DFT results

According to PBE, Al2Co3GeO8 (No. 44) has a net magnetic moment of 0.10 μB per atom.
According to rev-vdW-DF2, BrINi (No. 160) ((0001) plane strained biaxially by +1%) has a net magnetic moment of 0.00 μB per atom.